First-principles data

DFT (LDA) gives the rhombohedral Br2 Li4 N1 Na1 (11-20) surface (#166) (5.7 Å slab) a calculated minimum direct energy gap of 1.460 eV. WC predicts that a 2D sheet of monoclinic Mo2 Re1 Se6 (#8) (2 layers thick) has a mean density of states in a window of roughly ±0.2 eV centred on E$_F$ of 0.487 states/eV per atom. PET-OMat-S (machine-learned potential) predicts that rhombohedral C1 Ge1 Si3 (#166) has a c$_{44}$ of 53.71 GPa, a Poisson's ratio (Voigt–Reuss–Hill average) of 0.221, a speed of sound (longitudinal, polycrystalline) of 7.210 km/s, an isotropic aggregate V$_S$ of 4.317 km/s and a Debye temperature from elastic wave velocities of 549.0 K. hybrid DFT (HSE06) gives the (010) surface of RbSbF3Br (P-1) (20.4 Å film) an E$_{vac}$ − E$_{CBM}$ of 1.72 eV. vdW-DF-cx predicts that the orthorhombic Ca1 La2 Zn1 (010) surface (#71) (10.8 Å slab) has a mean density of states in a window of roughly ±0.2 eV centred on E$_F$ of 1.142 states/eV per atom. hybrid DFT (HSE06) gives the monoclinic O1 S2 Y2 (001) surface (#14) (6.7 Å slab) a calculated minimum direct energy gap of 3.489 eV. DFT-PBEsol predicts that cubic Cr3 Pd1 (#223) has a formation enthalpy of 0.20 eV per atom. r2SCAN+rVV10 predicts that NaH3Co2Mo2O10 (C2/m) has a maximum local spin moment of 2.628 Bohr magnetons. hybrid DFT (HSE06) gives the (11-20) surface of RaCd2P2 (P-3m1) (6.6 Å film) an IP of 4.03 eV. hybrid DFT (HSE06) predicts that V substituting for Mo (next to 1 S, 2 Se and 3 Te) in Mo3S2SeTe3 (Cm) (1 in 15) (remark: doubtful: it includes the strain energy of another functional's geometry) has a substitution energy E$_{sub}$ of 0.15 eV. DFT-PBEsol predicts that B1 CaPo has an incompressibility of 36 GPa. DFT (r2SCAN) gives Sn incorporated on the Ti sublattice in tetragonal O5 Ti4 (#87) (1 in every 16 substituted) a unit-cell edge length a of 6.768 Å, a lattice constant c of 4.109 Å, a ⟨d⟩ from the doped site to its 6 NNs of 2.437 Å and an atomic volume change ΔΩ/Ω$_0$ of 4.395 %. DFT-PBEsol predicts that the tetragonal Fe2 Ir3 Zn1 (110) surface (#123) (3.8 Å slab) has a mean density of states in a window of roughly ±0.2 eV centred on E$_F$ of 1.480 states/eV per atom, a spin polarization near the Fermi level of 1.75 % and a maximum local spin moment of 2.313 Bohr magnetons. r2SCAN+SOC predicts that a neutral Te vacancy (next to 1 Ag and 3 Ga) in AgGaTe2 (R3m) (28-atom cell) has a mean density of states in a window of roughly ±0.4 eV centred on E$_F$ of 0.414 states/eV per atom. MS0 predicts that monoclinic O8 Sb2 Ta1 V1 (#8) has a directional harmonic mean hole mass ⟨1/m$_h$*⟩⁻¹ of 3.434 mₑ. WC gives the (010) surface of AuSn4Sb (C2/c) (8.7 Å film) a work function Φ of 4.50 eV.